Computed values

vacant Si site on the Si-terminated (001) facet of WSi₂ in the C11b structure, unreconstructed, termination with the lowest surface energy; DFT-PBEsol (remark: not checked against measurements; this ideal face wouldn't be stable in equilibrium; may not be converged with the cell's size); effective formation energy E_f,eff at T = 300 °C, referenced to the stoichiometric bulk: 0.19 eV